First-principles data

| formula | space group | system | functional | result | experiment |
|---|---|---|---|---|---|
| Hf3CN2 | Immm | - | PBEsol | electronic density of states near the Fermi level (within about 0.2 eV) 0.257 states/eV per atom; polycrystalline shear modulus in the Voigt-Reuss-Hill approximation 187.3 GPa; Hill Young's modulus E$_H$ 456.9 GPa; ν (Hill average) 0.220; speed of sound (longitudinal, polycrystalline) 6.187 km s⁻¹; polycrystalline transverse sound velocity 3.708 km s⁻¹ | - |
| SrRhGeSi2 | I4mm | - | r2SCAN | electronic density of states near the Fermi level (within about 0.2 eV) 0.361 states/eV per atom; free-carrier plasma energy averaged over all directions 4.144 eV; in-plane Drude plasma frequency 4.022 eV; intraband plasma energy for polarisation parallel to the c axis 4.377 eV; direction-averaged resistivity scaling figure of merit (ρ$_{0λ}$) 17.90 10⁻¹⁶ Ω m²; product of resistivity and electron mean free path in the ab plane 18.45 10⁻¹⁶ Ω m² | - |
| HfNbCGa | P63mc | on the lattice of HfNbCSn | LDA | electronic density of states near the Fermi level (within about 0.2 eV) 0.303 states/eV per atom | - |
| manganese germanium nitride (MnGeN$_2$) | P6$_3$/mmc, No. 194 | - | LDA | electronic density of states near the Fermi level (within about 0.2 eV) 0.729 states/eV per atom; spin polarization around the Fermi energy 26.24 %; largest on-site spin moment 1.770 Bohr magnetons | MnGeN2 (Pna21): ordered moment = 3.5 μB (for Mn, 298 K) |
| SrCaNiGa | R3m, No. 160 | - | HISS+SOC | electronic density of states near the Fermi level (within about 0.2 eV) 0.656 states/eV per atom; average v$_F$ 4.911 10⁵ m/s | - |
| tin arsenide (SnAs) | P6$_3$/mmc, No. 194 | - | rMS-RPBEl | electronic density of states near the Fermi level (within about 0.2 eV) 0.218 states/eV per atom; average v$_F$ 6.592 10⁵ m/s | - |
| ScNi$_2$Al | P4/mmm, No. 123 | - | HSEsol+SOC | electronic density of states near the Fermi level (within about 0.2 eV) 0.406 states/eV per atom; average v$_F$ 6.488 10⁵ m/s | - |
| Mo7Cu | P4/mmm | on the lattice of Mo7Ag | PBEsol | electronic density of states near the Fermi level (within about 0.2 eV) 0.900 states/eV per atom | - |
| Sr$_2$AuO$_4$ | I4/mmm, No. 139 | - | PBEsol+D3(BJ) | electronic density of states near the Fermi level (within about 0.2 eV) 0.078 states/eV per atom | - |
| ZrVB$_4$ | P6/mmm, No. 191 | cell parameters taken from TaVB$_4$ | HSE06 | electronic density of states near the Fermi level (within about 0.2 eV) 0.229 states/eV per atom | - |
| Sr2SnPbSi | Pm | - | PBEsol+D3 | electronic density of states near the Fermi level (within about 0.2 eV) 0.407 states/eV per atom | - |
| ZrSe | P4/nmm, No. 129 | cell parameters taken from ZrS | optB88-vdW | electronic density of states near the Fermi level (within about 0.2 eV) 0.667 states/eV per atom | - |
| PtCu$_5$ | P$\bar{6}$2m, No. 189 | - | optB88-vdW | electronic density of states near the Fermi level (within about 0.2 eV) 0.343 states/eV per atom | - |
| SrCuSn2Si | I4mm | - | HSE12s | electronic density of states near the Fermi level (within about 0.2 eV) 0.211 states/eV per atom | - |
| Zr$_3$WN$_4$ | Pmm2, No. 25 | - | LDA | electronic density of states near the Fermi level (within about 0.2 eV) 0.393 states/eV per atom | - |
| Cu$_3$Sn$_2$S$_2$ | R$\bar{3}$m, No. 166 | - | r2SCAN | electronic density of states near the Fermi level (within about 0.2 eV) 0.430 states/eV per atom | - |